Q: What does PET-OMat-S (machine-learned potential) give for AuCdGa4 in Pmn2_1?
A: The minimum optical phonon frequency ω_min at the Γ point (imaginary modes negative) is 16.69 cm^-1.

Task: estimate the PBEsol result for MnCoAs4 in P2/m (+2% (001) biaxial strain).
Answer: volume per atom 15 Å^3/atom